{"formula": "chalcopyrite MgSnSb2", "xc": "r²SCAN", "shear modulus (VRH average) [GPa]": 18.55, "E_VRH [GPa]": 48.34, "elastic stiffness coefficient c11 [GPa]": 57.05, "elastic stiffness coefficient c12 [GPa]": 32.45, "elastic stiffness coefficient c13 [GPa]": 32.92}
{"formula": "La2Mn2CGe2", "sg": "C2/m, no. 12", "xc": "PET-OMat-S (machine-learned potential)", "shear modulus (VRH average) [GPa]": 41.26, "E_VRH [GPa]": 105.0, "ν_H": 0.273, "v_L (polycrystal) [km/s]": 4.381, "v_t (polycrystal) [km/s]": 2.449, "Debye temperature from elastic wave velocities [K]": 305.3}
{"formula": "CaTiIrGa", "sg": "F-43m, no. 216", "xc": "PET-OMAD-S (machine-learned potential)", "shear modulus (VRH average) [GPa]": 33.68, "E_VRH [GPa]": 92.49, "elastic stiffness coefficient c11 [GPa]": 151.8, "elastic stiffness coefficient c12 [GPa]": 106.2, "elastic stiffness coefficient c44 [GPa]": 43.80, "ν_H": 0.373}
{"formula": "Rb3KIn4As4H4", "sg": "R3m, no. 160", "xc": "PET-OMAD-S (machine-learned potential)", "shear modulus (VRH average) [GPa]": 15.56, "E_VRH [GPa]": 39.06, "elastic stiffness coefficient c11 [GPa]": 58.48, "elastic stiffness coefficient c12 [GPa]": 24.00, "elastic stiffness coefficient c13 [GPa]": 13.02, "elastic stiffness coefficient c33 [GPa]": 34.43}
{"formula": "MgZr3O", "sg": "Cmcm, no. 63", "xc": "PET-MAD-S 1.6 (machine-learned potential)", "shear modulus (VRH average) [GPa]": 60.99, "E_VRH [GPa]": 153.6, "ν_H": 0.259, "v_L (polycrystal) [km/s]": 5.766, "v_t (polycrystal) [km/s]": 3.288, "Debye temperature from elastic wave velocities [K]": 411.5}
{"formula": "PtNi2Ga", "sg": "I-4m2", "xc": "MACE-MPA-0 (machine-learned potential)", "shear modulus (VRH average) [GPa]": 60.71, "E_VRH [GPa]": 164.5, "elastic stiffness coefficient c11 [GPa]": 249.8, "elastic stiffness coefficient c12 [GPa]": 157.8, "elastic stiffness coefficient c13 [GPa]": 167.7, "elastic stiffness coefficient c33 [GPa]": 219.8}
{"formula": "Cr5Mo2", "sg": "I4/mmm, no. 139", "xc": "PET-OMat-S (machine-learned potential)", "shear modulus (VRH average) [GPa]": 97.59, "E_VRH [GPa]": 252.4, "elastic stiffness coefficient c11 [GPa]": 371.6, "elastic stiffness coefficient c12 [GPa]": 96.08, "elastic stiffness coefficient c13 [GPa]": 130.2, "elastic stiffness coefficient c33 [GPa]": 379.3}
{"formula": "LiSr2AgP2", "sg": "P-6m2, no. 187", "xc": "SevenNet-0 (machine-learned potential)", "shear modulus (VRH average) [GPa]": 21.68, "E_VRH [GPa]": 56.88, "elastic stiffness coefficient c11 [GPa]": 97.53, "elastic stiffness coefficient c12 [GPa]": 47.62, "elastic stiffness coefficient c13 [GPa]": 30.23, "elastic stiffness coefficient c33 [GPa]": 61.15}
{"formula": "Ti3NbN", "sg": "Pm-3m, no. 221", "case": "using the Hf3NbN cell parameters", "xc": "PET-OMat-S (machine-learned potential)", "shear modulus (VRH average) [GPa]": 37.33, "E_VRH [GPa]": 96.67, "elastic stiffness coefficient c11 [GPa]": 103.7, "elastic stiffness coefficient c12 [GPa]": 65.93, "elastic stiffness coefficient c44 [GPa]": 58.77, "ν_H": 0.295}
{"formula": "W4GeC2As", "sg": "P-6m2, no. 187", "xc": "MACE-MPA-0 (machine-learned potential)", "shear modulus (VRH average) [GPa]": 87.02, "E_VRH [GPa]": 231.3, "elastic stiffness coefficient c11 [GPa]": 332.8, "elastic stiffness coefficient c12 [GPa]": 132.5, "elastic stiffness coefficient c13 [GPa]": 188.7, "elastic stiffness coefficient c33 [GPa]": 355.8}
{"formula": "Sn4GeSi3", "sg": "P3m1, no. 156", "xc": "MACE-MPA-0 (machine-learned potential)", "shear modulus (VRH average) [GPa]": 21.91, "E_VRH [GPa]": 57.94, "elastic stiffness coefficient c11 [GPa]": 68.42, "elastic stiffness coefficient c12 [GPa]": 34.49, "elastic stiffness coefficient c13 [GPa]": 45.65, "elastic stiffness coefficient c33 [GPa]": 128.9}
{"formula": "La4SnSe3", "sg": "I4/mmm, no. 139", "xc": "PET-OMat-S (machine-learned potential)", "shear modulus (VRH average) [GPa]": 29.65, "E_VRH [GPa]": 76.42, "elastic stiffness coefficient c11 [GPa]": 143.7, "elastic stiffness coefficient c12 [GPa]": 17.29, "elastic stiffness coefficient c13 [GPa]": 17.79, "elastic stiffness coefficient c33 [GPa]": 149.7}
{"formula": "Hf2TaB6", "sg": "P6/mmm, no. 191", "xc": "PET-MAD-S 1.6 (machine-learned potential)", "shear modulus (VRH average) [GPa]": 211.2, "E_VRH [GPa]": 478.4, "elastic stiffness coefficient c11 [GPa]": 503.4, "elastic stiffness coefficient c12 [GPa]": 52.00, "elastic stiffness coefficient c13 [GPa]": 114.7, "elastic stiffness coefficient c33 [GPa]": 386.2}
{"formula": "SiSeS", "sg": "P-4m2, no. 115", "case": "using the GeSeS cell parameters", "xc": "rev-vdW-DF2", "remark": "doubtful: a control may not isolate what it is meant to, or may not be quite as described", "shear modulus (VRH average) [GPa]": 18.66, "E_VRH [GPa]": 45.05, "elastic stiffness coefficient c11 [GPa]": 119.7, "elastic stiffness coefficient c12 [GPa]": -8.03, "elastic stiffness coefficient c13 [GPa]": 9.54, "elastic stiffness coefficient c44 [GPa]": 12.63}
{"formula": "MgZnSe2", "sg": "P-6m2, no. 187", "xc": "GGA-PBEsol", "shear modulus (VRH average) [GPa]": 17.50, "E_VRH [GPa]": 47.62, "elastic stiffness coefficient c11 [GPa]": 85.88, "elastic stiffness coefficient c12 [GPa]": 65.04, "elastic stiffness coefficient c13 [GPa]": 35.42, "elastic stiffness coefficient c33 [GPa]": 76.74}
{"formula": "Pb3Sn2ZnTe6", "sg": "C2/m, no. 12", "xc": "MACE-MPA-0 (machine-learned potential)", "shear modulus (VRH average) [GPa]": 16.54, "E_VRH [GPa]": 41.34, "ν_H": 0.250, "v_L (polycrystal) [km/s]": 2.637, "v_t (polycrystal) [km/s]": 1.523, "Debye temperature from elastic wave velocities [K]": 157.3}
{"formula": "YTiH6", "sg": "Fm-3m, no. 225", "xc": "SevenNet-l3i5 (machine-learned potential)", "shear modulus (VRH average) [GPa]": 18.72, "E_VRH [GPa]": 50.36, "elastic stiffness coefficient c11 [GPa]": 125.1, "elastic stiffness coefficient c12 [GPa]": 18.85, "elastic stiffness coefficient c44 [GPa]": 7.62, "ν_H": 0.345}
{"formula": "Ta3W13", "sg": "Amm2", "xc": "EAM (force field)", "shear modulus (VRH average) [GPa]": 137.7, "E_VRH [GPa]": 356.0, "ν_H": 0.292, "v_L (polycrystal) [km/s]": 4.992, "v_t (polycrystal) [km/s]": 2.704, "Debye temperature from elastic wave velocities [K]": 355.4}
{"formula": "SrPdMnGe2", "sg": "I-4m2", "xc": "MACE-MPA-0 (machine-learned potential)", "shear modulus (VRH average) [GPa]": 35.38, "E_VRH [GPa]": 90.91, "elastic stiffness coefficient c11 [GPa]": 120.4, "elastic stiffness coefficient c12 [GPa]": 27.08, "elastic stiffness coefficient c13 [GPa]": 58.94, "elastic stiffness coefficient c33 [GPa]": 104.7}
{"formula": "SrHOBr", "sg": "C2/m, no. 12", "xc": "GGA-PBEsol", "shear modulus (VRH average) [GPa]": 9.53, "E_VRH [GPa]": 25.70, "ν_H": 0.348, "v_L (polycrystal) [km/s]": 3.282, "v_t (polycrystal) [km/s]": 1.584}
{"formula": "Nb2PtLi3", "sg": "Pmm2", "xc": "PET-OMat-S (machine-learned potential)", "remark": "doubtful: it relaxed to a cell whose proportions differ from the given one's by over 8%", "shear modulus (VRH average) [GPa]": 27.17, "E_VRH [GPa]": 71.83, "ν_H": 0.322, "v_L (polycrystal) [km/s]": 3.889, "v_t (polycrystal) [km/s]": 1.994, "Debye temperature from elastic wave velocities [K]": 262.4}
{"formula": "InMgSb", "sg": "R3m, no. 160", "xc": "PET-OMAD-S (machine-learned potential)", "shear modulus (VRH average) [GPa]": 12.90, "E_VRH [GPa]": 34.73, "elastic stiffness coefficient c11 [GPa]": 53.02, "elastic stiffness coefficient c12 [GPa]": 33.80, "elastic stiffness coefficient c13 [GPa]": 29.16, "elastic stiffness coefficient c33 [GPa]": 49.68}
{"formula": "titanium monoboride (TiB)", "sg": "I41/amd, no. 141", "xc": "PET-OMat-S (machine-learned potential)", "shear modulus (VRH average) [GPa]": 165.5, "E_VRH [GPa]": 387.1, "elastic stiffness coefficient c11 [GPa]": 381.1, "elastic stiffness coefficient c12 [GPa]": 113.2, "elastic stiffness coefficient c13 [GPa]": 95.76, "elastic stiffness coefficient c33 [GPa]": 384.7, "experiment": "TiB (Pnma): Young's modulus 467 GPa"}
{"formula": "Cr4Zn2CAs", "sg": "P-3m1, no. 164", "xc": "r²SCAN", "remark": "doubtful", "shear modulus (VRH average) [GPa]": 47.39, "E_VRH [GPa]": 119.5, "elastic stiffness coefficient c11 [GPa]": 141.8, "elastic stiffness coefficient c12 [GPa]": 61.62, "elastic stiffness coefficient c13 [GPa]": 51.02, "elastic stiffness coefficient c33 [GPa]": 139.2}